{"formula": "a free-standing (211) film of 5 cation layers cut from antipolar orthorhombic (Pbca) HfO2", "case": "indexed on a 10.0 × 5.2 × 5.0 Å cell, with 4 H2O taken up on each face per 89 Å² cell", "xc": "r2SCAN on r2SCAN+rVV10 geometries", "remark": "not checked against measurements; sensitive to the arrangement of H", "magnitude of the difference between its faces' vacuum levels [eV]": 0.21}
{"formula": "a Si dangling bond (backed by three N) with Sb in place of the Si near the interface of SiO2 on Si3N4", "case": "2.0 Å into the amorphous Si3N4 from interface 1", "xc": "HSE06 hybrid DFT", "remark": "one site in one model; shallow levels aren't counted; the defect moves or rebonds away from this site", "stable charge with the Fermi level at the VBM of amorphous Si3N4 [e]": 0.00, "stable charge with the Fermi level at the CBM of amorphous Si3N4 [e]": -2}
{"formula": "amorphous In-Ga-Zn oxide (In:Ga:Zn = 2:1:2)", "case": "In atom (bonded to 6 O at 2.17 to 2.38 Å), defect-free, quenched sample 1", "xc": "HSE06 on r2SCAN geometries", "remark": "such values missed their lab check, which had only other elements; a learned potential made the glass", "quadrupole coupling C_Q of ¹¹⁵In [MHz]": 189}
{"formula": "amorphous phase of InGaZnO₄ (3 K/ps quench)", "case": "In atom (bonded to 6 O; to 7 O without the defect; 2.24 Å from the defect) at an O vacancy (charge +2; the missing O was bonded to 3 In and 1 Zn; nearest metals In at 2.2 Å, In at 2.3 Å, In at 2.6 Å, Zn at 2.7 Å and Ga at 3.1 Å)", "xc": "LAK on r2SCAN geometries", "remark": "such values missed their lab check, which had only other elements; a learned potential made the glass", "quadrupole coupling C_Q of ¹¹⁵In [MHz]": 146}
{"formula": "isolated neutral O–Ru diatomic system", "case": "lowest electronic state found, relative to the separate atoms", "xc": "scalar-relativistic LDA", "remark": "not checked against measurements", "interaction energy (1 Å apart) [eV]": 29.71, "interaction energy (1.1 Å apart) [eV]": 13.29, "interaction energy (1.2 Å apart) [eV]": 3.693, "interaction energy (1.3 Å apart) [eV]": -1.755, "interaction energy (1.4 Å apart) [eV]": -4.645, "interaction energy (1.5 Å apart) [eV]": -6.218}
{"formula": "Pd₇P₃", "sg": "R-3, no. 148", "case": "r2SCAN structure", "xc": "HSE06 + Boltzmann transport with a constant relaxation time", "remark": "the same calculation in r2SCAN missed its lab check on Hall coefficients for a constant mean free path; the mean Hall coefficient's sign depends on the scattering that is assumed", "ordinary weak-field Hall coefficient at 295 K (negative if electron-like) (field along a) [×10⁻¹⁰ m³/C]": -5.49, "ordinary weak-field Hall coefficient at 295 K (negative if electron-like) (field along c) [×10⁻¹⁰ m³/C]": -2.75, "ordinary weak-field Hall coefficient at 295 K (negative if electron-like) (averaged over directions) [×10⁻¹⁰ m³/C]": -4.57}
{"formula": "CrB-type ScSi", "case": "(011) top surface, current along [100], single crystal with fully diffuse surfaces", "xc": "r2SCAN + a Boltzmann size-effect model", "remark": "not checked against measurements; its bulk resistivity comes from a calculation that missed its lab check", "thin-film resistivity at 295 K (5 nm thick) [μΩ cm]": 114, "thin-film resistivity at 295 K (10 nm thick) [μΩ cm]": 80.8, "thin-film resistivity at 295 K (20 nm thick) [μΩ cm]": 63.4}
{"formula": "reaction 3 Mo(CO)6(g) + 1/2 Si2H6(g) → Mo3Si(s) + 18 CO(g) + 3/2 H2(g)", "xc": "rev-vdW-DF2", "remark": "this method missed its lab check, putting depositions too far uphill", "electronic reaction energy [eV]": 13.74, "reaction free energy with each gas at 1 bar (200 °C) [eV]": 1.99, "reaction free energy with each gas at 1 bar (300 °C) [eV]": -0.24, "reaction free energy with each gas at 1 bar (400 °C) [eV]": -2.44}